DFT results

| Crystal | Symmetry | Theory | Calculated excess of the least direct gap over the band gap by G0W0, before the exciton [eV] |
|---|---|---|---|
| O9S3Sc2 | P6_3/m, no. 176 | G0W0 from r2SCAN | 0.11 |
| NaLiBa2H6 | Fm-3m | G0W0 from r2SCAN | 0.00 |
| Ba2CaWO6 | I4/m | G0W0 from r2SCAN | 0.02 |
| Cl6KTa | C2/c, no. 15 | G0W0 from r2SCAN | 0.02 |
| GaNaSSe | Cc, no. 9 | G0W0 from r2SCAN | 0.00 |
| cubic perovskite CaH3Rb | - | G0W0 from r2SCAN | 0.00 |
| GeH3Rb | P2_1/m, no. 11 | G0W0 from r2SCAN | 0.23 |
| KPZn | P6_3/mmc, no. 194 | G0W0 from r2SCAN | 0.00 |
| SrB2O3F2 | P21 | G0W0 from r2SCAN | 0.59 |
| AlF6Y | Fm-3m, no. 225 | G0W0 from r2SCAN | 0.00 |
| Al2H8Mg | P2, no. 3 | G0W0 from r2SCAN | 0.10 |
| AlGe2HO6 | Pnma, no. 62 | G0W0 from r2SCAN | 0.00 |
| Pb3Mg3(TeO6)(PO4)2 | P321 | G0W0 from r2SCAN | 0.20 |
| AlPO4 | P-43n | G0W0 from r2SCAN | 0.00 |
| Cs4O7P2 | C2/m, no. 12 | G0W0 from r2SCAN | 0.00 |
| BaN8OSi6 | Pnnm, no. 58 | G0W0 from r2SCAN | 0.12 |
| AlBaN7O2Si5 | P1, no. 1 | G0W0 from r2SCAN | 0.61 |
| Cs3PO3S | P21/m | G0W0 from r2SCAN | 0.09 |
| ZrSnCl6 | P-31c | G0W0 from r2SCAN | 0.03 |
| H6Mg7O14Si2 | P6_3, no. 173 | G0W0 from r2SCAN | 0.12 |
| AlH6K2Na | Fm-3m, no. 225 | G0W0 from r2SCAN | 0.43 |
| BLiO2 | Pna2_1, no. 33 | G0W0 from r2SCAN | 0.40 |
| ClLiO3 | P1, no. 1 | G0W0 from r2SCAN | 0.17 |
| Ca2GeSiN4 | I-4 | G0W0 from r2SCAN | 0.00 |
| CaCl4N2Ti2 | C2/m, no. 12 | G0W0 from r2SCAN | 0.13 |
| BeCaO4Si | P-1, no. 2 | G0W0 from r2SCAN | 0.03 |
| HO4PSn | P2_1/c, no. 14 | G0W0 from r2SCAN | 0.00 |
| NaScSi2O6 | C2/c | G0W0 from r2SCAN | 0.00 |
| K2Li14O14Zr3 | Immm, no. 71 | G0W0 from r2SCAN | 0.01 |
| BBr2H4Y | C2/c, no. 15 | G0W0 from r2SCAN | 0.15 |
| KTaO3 | Pm-3m | G0W0 from r2SCAN | 0.70 |
| Cs2H6InNa | Fm-3m, no. 225 | G0W0 from r2SCAN | 0.41 |